{"formula": "unpassivated Co(0001) surface", "case": "reaction MoCl3* → MoCl2* + Cl* (further dissociation; following MoCl5 → MoCl4* + Cl* and then MoCl4* → MoCl3* + Cl*; the grafted Mo is bonded to five Co of the surface), lateral cell area of 0.84 nm²", "xc": "RPBE//r²SCAN+rVV10", "remark": "not checked against measurements; the initial surface has a lower form; the reference surface isn't in its lowest form", "E_rxn [eV]": -0.02, "ΔE_r to the product at the lowest-energy site found [eV]": -0.20}
{"formula": "amorphous HfO2 film surface with an areal OH density of 6.7/nm²", "case": "reaction [C2H5O]* + HfCl4 → Cl* + [C2H5O]HfCl3 at a full inhibitor layer of ethanol (bound by EtOH + OH* → C2H5O* + H2O; 5.9 per nm²), less one molecule per cell,, slab cell with a surface area of 1.19 nm²", "xc": "ωB97M-V//r²SCAN+rVV10", "remark": "not checked against measurements; in the adsorbed product the ligand only bridges to the surface; one patch of a glass that a learned potential made", "reaction energy with the products still adsorbed, referenced to the separated reactants [eV]": -1.99}
{"formula": "Langmuir–Hinshelwood step cyclo[C(CH2CH3)CCHCHCH](a) + O(a) → cyclo[C(CHCH3)CCHCHCH](a) + OH(a) over Ru(10-15)", "xc": "RPBE//rev-vdW-DF2", "remark": "not checked against measurements", "reaction energy for separately adsorbed reactants and products [eV]": 0.11}
{"formula": "otherwise unpassivated In0.5Ga0.5P(110) surface", "case": "reaction CH3* + H* → CH4(g) (recombinative desorption) at two bonded surface atoms (Ga-CH3 and P-H), lateral cell area of 1.36 nm²", "xc": "HSE06-D3(BJ)//r²SCAN+rVV10", "remark": "not checked against measurements; one random arrangement of the alloy", "energy change of reaction, final state = separated products [eV]": 0.15, "pre-desorption reaction energy (to adsorbed products) [eV]": -0.07, "product desorption energy [eV]": 0.22}